DFT results

Within r2SCAN ΔSCF on r2SCAN+rVV10 geometries, an S atom (bonded to 3 Co of the surface) of reacted SOCl2 (split into S (on Co), O (on Co) and 2 × Cl (on Co)) on bare Co(0001) (coverage 1.19 per nm²) (remark: other products may be lower) is found to have a core-level S 2p3/2 binding energy (from the Fermi level, calibrated to one measured line) of 160.81 eV.